compound	symmetry	method	result
TlCeC2O6	C2/c, no. 15	r2SCAN+U	n(Tl 6s) per atom summed over filled states 1.9; mean energy of the filled thallium 6s states measured from the valence band edge -4.42 eV; n(Tl 6p) per atom summed over filled states 0.4; mean energy of the filled thallium 6p states measured from the valence band edge -5.10 eV; n(Ce 5d) per atom summed over filled states 1.1; mean energy of the filled cerium 5d states measured from the valence band edge -5.99 eV
LaPd12Bi3	P4/mmm	r2SCAN	n(La 5d) per atom summed over filled states 2.2; band center ε_5d − EF of occupied La states -3.15 eV; n(La 4f) per atom summed over filled states 0.3; band center ε_4f − EF of occupied La states -2.56 eV; n(Pd 4d) per atom summed over filled states 9.3; band center ε_4d − EF of occupied Pd states -2.86 eV
C15H10N4O2	P-1, no. 2	r2SCAN+rVV10	n(N 2p) per atom summed over filled states 3.3; mean energy of the filled nitrogen 2p states measured from the valence band edge -4.86 eV
In2Ag3Sr	P6_3/mmc, no. 194	r2SCAN	n(Ag 4d) per atom summed over filled states 9.8; band center ε_4d − EF of occupied Ag states -5.09 eV; n(In 5s) per atom summed over filled states 1.5; band center ε_5s − EF of occupied In states -5.54 eV; n(In 5p) per atom summed over filled states 2.6; band center ε_5p − EF of occupied In states -2.37 eV
SnGa5Mg5	P-6m2, no. 187	r2SCAN	n(Sn 5p) per atom summed over filled states 3.8; band center ε_5p − EF of occupied Sn states -2.49 eV
C14H9F3N3	P-1, no. 2	r2SCAN+rVV10	n(F 2p) per atom summed over filled states 5.0; mean energy of the filled fluorine 2p states measured from the valence band edge -7.27 eV
Ir2Ru3La8	C2/m, no. 12	r2SCAN	n(La 5d) per atom summed over filled states 2.1; band center ε_5d − EF of occupied La states -1.96 eV; n(La 4f) per atom summed over filled states 0.2; band center ε_4f − EF of occupied La states -1.78 eV; n(Ru 4d) per atom summed over filled states 7.5; band center ε_4d − EF of occupied Ru states -1.76 eV
Zn4WTa	F-43m, no. 216	r2SCAN	n(Ta 5d) per atom summed over filled states 4.5; band center ε_5d − EF of occupied Ta states -2.09 eV; n(W 5d) per atom summed over filled states 5.5; band center ε_5d − EF of occupied W states -1.84 eV; n(Zn 3d) per atom summed over filled states 9.9; band center ε_3d − EF of occupied Zn states -7.68 eV
Ga4Pd3ScLa2	P-4m2, no. 115	r2SCAN	n(La 5d) per atom summed over filled states 2.0; band center ε_5d − EF of occupied La states -2.14 eV; n(La 4f) per atom summed over filled states 0.1; band center ε_4f − EF of occupied La states -1.53 eV; n(Sc 3d) per atom summed over filled states 1.7; band center ε_3d − EF of occupied Sc states -1.49 eV
cerium tritelluride (CeTe3)	Cmcm, no. 63	r2SCAN+rVV10	n(Ce 5d) per atom summed over filled states 2.1; n(Ce 4f) per atom summed over filled states 1.1; band center ε_4f − EF of occupied Ce states -0.42 eV; n(Te 5s) per atom summed over filled states 1.8; band center ε_5s − EF of occupied Te states -11.15 eV; n(Te 5p) per atom summed over filled states 4.2
TcKCsO4	P2_1/m, no. 11	r2SCAN	n(O 2p) per atom summed over filled states 4.8; mean energy of the filled oxygen 2p states measured from the valence band edge -4.76 eV
BaRe2O8·H2O	P-1	r2SCAN	n(H 1s) per atom summed over filled states 0.3; mean energy of the filled hydrogen 1s states measured from the valence band edge -6.14 eV
HgTeI	C2/m, no. 12	r2SCAN+rVV10	n(Hg 5d) per atom summed over filled states 10; mean energy of the filled mercury 5d states measured from the valence band edge -6.81 eV; n(Te 5s) per atom summed over filled states 1.9; mean energy of the filled tellurium 5s states measured from the valence band edge -11.18 eV; n(Te 5p) per atom summed over filled states 4.3; mean energy of the filled tellurium 5p states measured from the valence band edge -2.58 eV
C14H10FNO2	P2_1, no. 4	r2SCAN+rVV10	n(C 2p) per atom summed over filled states 2.7; mean energy of the filled carbon 2p states measured from the valence band edge -5.36 eV; n(H 1s) per atom summed over filled states 0.7; mean energy of the filled hydrogen 1s states measured from the valence band edge -6.01 eV; n(O 2p) per atom summed over filled states 4.3; mean energy of the filled oxygen 2p states measured from the valence band edge -3.83 eV
NiMn3Cm4O12	P-1, no. 2	r2SCAN+U	Cm 5f PDOS per atom integrated over occupied states 7.1; ε_5f − E_VBM (Cm, occupied states) -1.85 eV; n(O 2p) per atom summed over filled states 4.9; mean energy of the filled oxygen 2p states measured from the valence band edge -3.89 eV
C38H30S2	P-1	r2SCAN+rVV10	n(C 2p) per atom summed over filled states 3.1; n(H 1s) per atom summed over filled states 0.7; mean energy of the filled hydrogen 1s states measured from the valence band edge -5.75 eV; n(S 3p) per atom summed over filled states 3.9; mean energy of the filled sulfur 3p states measured from the valence band edge -4.45 eV
Rb2AsF6	Fm-3m	r2SCAN	n(F 2p) per atom summed over filled states 5.5; mean energy of the filled fluorine 2p states measured from the valence band edge -5.43 eV
K2RhCl2F4	I4/mmm	r2SCAN	n(F 2p) per atom summed over filled states 5.6; mean energy of the filled fluorine 2p states measured from the valence band edge -3.80 eV
GaIn2	I4/mcm, no. 140	r2SCAN	n(Ga 4p) per atom summed over filled states 2.0; band center ε_4p − EF of occupied Ga states -3.95 eV
Al3Ga4AuLa2	P-4m2, no. 115	r2SCAN	n(La 5d) per atom summed over filled states 2.2; band center ε_5d − EF of occupied La states -2.69 eV; n(La 4f) per atom summed over filled states 0.2; band center ε_4f − EF of occupied La states -1.73 eV; n(Au 5d) per atom summed over filled states 9.5; band center ε_5d − EF of occupied Au states -5.33 eV
Ir7V3	C2/m, no. 12	r2SCAN	n(V 3d) per atom summed over filled states 3.8; band center ε_3d − EF of occupied V states -2.63 eV; n(Ir 5d) per atom summed over filled states 7.9; band center ε_5d − EF of occupied Ir states -3.84 eV
BiPt8La3	R3m, no. 160	r2SCAN	n(La 5d) per atom summed over filled states 2.2; band center ε_5d − EF of occupied La states -3.46 eV; n(La 4f) per atom summed over filled states 0.2; band center ε_4f − EF of occupied La states -2.47 eV; n(Pt 5d) per atom summed over filled states 8.9; band center ε_5d − EF of occupied Pt states -3.45 eV
Y8C3OS3	R-3m, no. 166	r2SCAN	n(S 3p) per atom summed over filled states 4.7; band center ε_3p − EF of occupied S states -4.78 eV
orthorhombic iridium hexafluoride	-	r2SCAN+rVV10	n(Ir 5d) per atom summed over filled states 5.7; mean energy of the filled iridium 5d states measured from the valence band edge -5.12 eV; n(F 2p) per atom summed over filled states 5.4; mean energy of the filled fluorine 2p states measured from the valence band edge -3.05 eV
ZnCaH4	Cmcm, no. 63	r2SCAN	n(Zn 3d) per atom summed over filled states 10; mean energy of the filled zinc 3d states measured from the valence band edge -5.46 eV; n(H 1s) per atom summed over filled states 1.6; mean energy of the filled hydrogen 1s states measured from the valence band edge -2.19 eV
ordered Rb0.5K0.5ZnBr3	C2/c, no. 15	r2SCAN+rVV10	n(Br 4p) per atom summed over filled states 5.6; mean energy of the filled bromine 4p states measured from the valence band edge -1.19 eV
PtPd12Sb3	P4/mmm, no. 123	r2SCAN	n(Pd 4d) per atom summed over filled states 9.3; band center ε_4d − EF of occupied Pd states -2.82 eV; n(Pt 5d) per atom summed over filled states 9.1; band center ε_5d − EF of occupied Pt states -2.40 eV; n(Sb 5s) per atom summed over filled states 1.6; band center ε_5s − EF of occupied Sb states -9.98 eV
SrRhGa	Pnma	r2SCAN	n(Rh 4d) per atom summed over filled states 8.6; band center ε_4d − EF of occupied Rh states -2.12 eV; n(Ga 4s) per atom summed over filled states 1.4; band center ε_4s − EF of occupied Ga states -6.46 eV; n(Ga 4p) per atom summed over filled states 2.3; band center ε_4p − EF of occupied Ga states -2.45 eV
FePt3	C2/m	r2SCAN	n(Fe 3d) per atom summed over filled states 6.4; band center ε_3d − EF of occupied Fe states -3.78 eV; n(Pt 5d) per atom summed over filled states 9.0; band center ε_5d − EF of occupied Pt states -3.60 eV
AgPdScY	P4mm, no. 99	r2SCAN	n(Ag 4d) per atom summed over filled states 9.7; band center ε_4d − EF of occupied Ag states -5.39 eV
AlYb2Ge3	Pnma, no. 62	r2SCAN	n(Ge 4s) per atom summed over filled states 1.2; band center ε_4s − EF of occupied Ge states -8.61 eV; n(Ge 4p) per atom summed over filled states 2.8; band center ε_4p − EF of occupied Ge states -2.80 eV
GaMnGe	I4/mmm, no. 139	r2SCAN	n(Mn 3d) per atom summed over filled states 5.8; band center ε_3d − EF of occupied Mn states -2.63 eV; n(Ga 4s) per atom summed over filled states 1.2; band center ε_4s − EF of occupied Ga states -6.84 eV; n(Ga 4p) per atom summed over filled states 2.1; band center ε_4p − EF of occupied Ga states -4.36 eV